{"formula": "SrCaZn2Bi4 intermetallic", "sg": "No. 107", "xc": "r2SCAN+rVV10", "optical absorption per unit volume of a small spherical particle in water between 400 and 700 nm [μm²/μm³]": 8.7, "optical absorption per unit volume of a small spherical particle in water between 700 and 1350 nm [μm²/μm³]": 8.5}
{"formula": "Pd5Au6Sn intermetallic", "sg": "No. 71", "xc": "r²SCAN", "optical absorption per unit volume of a small spherical particle in water between 400 and 700 nm [μm²/μm³]": 22, "optical absorption per unit volume of a small spherical particle in water between 700 and 1350 nm [μm²/μm³]": 4.6}
{"formula": "LaTaSn intermetallic", "sg": "No. 129", "xc": "r²SCAN", "optical absorption per unit volume of a small spherical particle in water between 400 and 700 nm [μm²/μm³]": 14, "optical absorption per unit volume of a small spherical particle in water between 700 and 1350 nm [μm²/μm³]": 4.5}
{"formula": "tantalum iron ruthenium germanide TaFeRuGe", "sg": "No. 216", "xc": "r²SCAN", "optical absorption per unit volume of a small spherical particle in water between 400 and 700 nm [μm²/μm³]": 6.8, "optical absorption per unit volume of a small spherical particle in water between 700 and 1350 nm [μm²/μm³]": 4.0}